First-principles data

* rhombohedral ordered Cd0.4Zn0.6S0.6Se0.4 (space group No. 166): r2SCAN formation energy -0.61 eV/atom
* monoclinic In2BP2As (space group No. 8): PET-MAD-S 1.6 (machine-learned potential) volume 20.9 Å³/atom